Simulation summary

2H-aluminum nitride, (Ca(Al) + O(N)) complex, charge +1, spin 1/2, about C1 symmetry, nucleus: N with 3 Al at 1.90 to 1.94 Å and 1 Ca at 2.22 Å, with the most spin
functional: DFT-HSE06
integrated p spin density inside the atomic PAW sphere: 0.495 electrons

theta-aluminium oxide, (Mg(Al) + H(i)) complex, charge +1, spin 1/2, on the Al site with 6 O at a mean 1.93 Å, about C1 symmetry, nucleus: O with 2 Al at 1.73 Å and 1 Mg at 1.94 Å, 2.82 Å from the atom with the most spin
functional: DFT-HSE06
remark: HSE06, which gave the structure, may spread the hole too far
integrated p spin density inside the atomic PAW sphere: 0.026 electrons